First-principles data

tetragonal SiS2, substitutional gallium impurity at the silicon site (GaSi), site fraction 1/8 | HSE06 hybrid DFT (remark: doubtful) | net spin magnetization integrated over the cell 1 μB
cubic ZnO2, substitutional iridium impurity at the zinc site (IrZn), site fraction 1/8 | DFT (PBEsol) | net spin magnetization integrated over the cell 1 μB | largest atomic spin magnetic moment 0.078 μB
Nb2WReSe8 (space group Pmm2), Ta substituting for Re, 1 in 4 | HSE06+D3(BJ) (remark: doubtful) | net spin magnetization integrated over the cell 0.001 μB
GeSb2Te4 (space group R3m), substitutional vanadium impurity at the germanium site, site fraction 1/4 | r2SCAN meta-GGA | net spin magnetization integrated over the cell 3 μB | largest atomic spin magnetic moment 2.684 μB
P2S7 (space group P-1), substitutional chlorine impurity at the sulfur site (ClS) (site 3 of 7), site fraction 1/28 | DFT-LDA | net spin magnetization integrated over the cell 1 μB | largest atomic spin magnetic moment 0.592 μB
ScIn2CrO6 (space group R3), substitutional tin impurity at the indium site (SnIn) (site 2 of 2), site fraction 1/8 | r2SCAN meta-GGA (remark: doubtful) | net spin magnetization integrated over the cell 11.07 μB
pyrite-type SiN2, substitutional vanadium impurity at the silicon site, site fraction 1/16 | mBEEF | net spin magnetization integrated over the cell 0.999 μB | largest atomic spin magnetic moment 1.113 μB
GeSe2 (space group I-42d), substitutional scandium impurity at the germanium site (ScGe), site fraction 1/10 | r2SCAN meta-GGA | net spin magnetization integrated over the cell 0.925 μB | largest atomic spin magnetic moment 0.063 μB
LiNbO3-type ZnGeO3 (space group R3c), substitutional gold impurity at the zinc site (AuZn), site fraction 1/8 | rVV10+U | net spin magnetization integrated over the cell 0.999 μB | largest atomic spin magnetic moment 0.510 μB
TiSn3S8 (space group P3m1), substitutional arsenic impurity at the sulfur site (AsS) (site 6 of 8), site fraction 1/24 | r²SCAN+D3(BJ) (remark: doubtful: the moment doesn't fit the electron count, so bands are partly filled on this k-mesh) | net spin magnetization integrated over the cell 0.750 μB | largest atomic spin magnetic moment 0.234 μB
CdAt3 (space group C2), substitutional tellurium impurity at the astatine site (TeAt) (site 1 of 4), site fraction 1/24 | r²SCAN+rVV10 | net spin magnetization integrated over the cell 1 μB | largest atomic spin magnetic moment 0.493 μB
KAgRuF6 (space group P312), neutral interstitial fluorine (F_i), 27-atom supercell | DFT (PBEsol) | net spin magnetization integrated over the cell 7 μB | largest atomic spin magnetic moment 1.399 μB
RbKSn2Bi2 (space group P3m1), neutral bismuth vacancy defect (VBi) (site 1 of 2), 24-atom supercell | HSE06 hybrid DFT (remark: doubtful) | net spin magnetization integrated over the cell 1 μB
H2NiC2N4 (space group Pnnm), substitutional gallium impurity at the nickel site (GaNi), site fraction 1/4 | r2SCAN meta-GGA | net spin magnetization integrated over the cell 5 μB | largest atomic spin magnetic moment 1.502 μB
24R-SiC (space group R3m), substitutional copper impurity at the silicon site (CuSi) (site 5 of 8), 12.5% Cu doping | DFT-LDA (remark: doubtful) | net spin magnetization integrated over the cell 0.000 μB | largest atomic spin magnetic moment 0.000 μB
NaAg2InCl6 (space group R3), substitutional cadmium impurity at the indium site (CdIn), site fraction 1/4 | r²SCAN+rVV10 (remark: doubtful) | net spin magnetization integrated over the cell 0.250 μB | largest atomic spin magnetic moment 0.035 μB
In2AlPAs2 (space group P3m1), neutral antisite indium on the arsenic sublattice (InAs) (site 2 of 4), 48-atom supercell | r2SCAN meta-GGA (remark: doubtful) | net spin magnetization integrated over the cell 0.222 μB | largest atomic spin magnetic moment 0.030 μB
tiemannite (HgSe), substitutional iron impurity at the mercury site (FeHg), site fraction 1/27 | r²SCAN+rVV10 (remark: doubtful: the moment doesn't fit the electron count, so bands are partly filled on this k-mesh) | net spin magnetization integrated over the cell 4.25 μB | largest atomic spin magnetic moment 3.507 μB
MgGa2SnN4 (space group Pm), substitutional carbon impurity at the nitrogen site (CN) (next to 3 Ga and 1 Mg), site fraction 1/16 | DFT (PBEsol) | net spin magnetization integrated over the cell 1 μB | largest atomic spin magnetic moment 0.450 μB
ZrSe2Br2 (space group C2/m), substitutional niobium impurity at the zirconium site (NbZr), site fraction 1/10 | DFT-LDA | net spin magnetization integrated over the cell 1.002 μB | largest atomic spin magnetic moment 0.486 μB
orthorhombic KNbO3, neutral antisite niobium on the potassium sublattice (NbK), 30-atom supercell | r2SCAN meta-GGA (remark: doubtful: the moment doesn't fit the electron count, so bands are partly filled on this k-mesh) | net spin magnetization integrated over the cell 0.815 μB | largest atomic spin magnetic moment 0.455 μB
Ti3Pt3Ge2Si (space group Imm2), neutral antisite platinum on the germanium sublattice (PtGe), 36-atom supercell | DFT (PBEsol) (remark: doubtful: the moment doesn't fit the electron count, so bands are partly filled on this k-mesh) | net spin magnetization integrated over the cell 0.746 μB | largest atomic spin magnetic moment 0.097 μB
AgBC4N4 (space group P-43m), Ru substituting for Ag, 1 in 4 | r2SCAN meta-GGA | net spin magnetization integrated over the cell 3 μB
ordered Hf0.2Zr0.8Co (space group P4/mmm), substitutional sodium impurity at the zirconium site (NaZr) (site 1 of 2), site fraction 1/16 | r2SCAN meta-GGA (remark: doubtful) | net spin magnetization integrated over the cell 17.52 μB | largest atomic spin magnetic moment 1.469 μB
ferroelectric LiTaO3 (space group R3c), Al substituting for Ta, 1 in 8 | AM05 | net spin magnetization integrated over the cell 2 μB | largest atomic spin magnetic moment 0.530 μB
KLa2TaO6 (space group R3), substitutional strontium impurity at the potassium site (SrK), site fraction 1/4 | DFT (PBEsol) | net spin magnetization integrated over the cell 0.926 μB | largest atomic spin magnetic moment 0.182 μB
LiCuIn2S4 (space group I-4), Ni substituting for Cu, 1 in 4 | DFT (PBEsol) | net spin magnetization integrated over the cell 1 μB | largest atomic spin magnetic moment 0.750 μB
2H-MoSe2 (space group P63/mmc), V substituting for Mo, 12.5% V | rVV10 (remark: doubtful: the moment doesn't fit the electron count, so bands are partly filled on this k-mesh) | net spin magnetization integrated over the cell 0.659 μB | largest atomic spin magnetic moment 0.282 μB
alpha-Zn3V2O8, substitutional cobalt impurity at the zinc site (Co_Zn) (site 1 of 2), site fraction 1/6 | mTASK | net spin magnetization integrated over the cell 3 μB | largest atomic spin magnetic moment 2.793 μB
Na5InS4 (space group P21/m), substitutional zinc impurity at the indium site (ZnIn), site fraction 1/4 | TM | net spin magnetization integrated over the cell 0.995 μB | largest atomic spin magnetic moment 0.205 μB
K3Na3Pt3SbTe5 (space group P1), two solute atoms far from each other | r²SCAN+rVV10 | net spin magnetization integrated over the cell 2 μB | largest atomic spin magnetic moment 0.241 μB
K2AcLaS4 (space group P2/m), substitutional zirconium impurity at the lanthanum site (ZrLa), site fraction 1/4 | DFT-LDA (remark: doubtful: the moment doesn't fit the electron count, so bands are partly filled on this k-mesh) | net spin magnetization integrated over the cell 0.506 μB | largest atomic spin magnetic moment 0.208 μB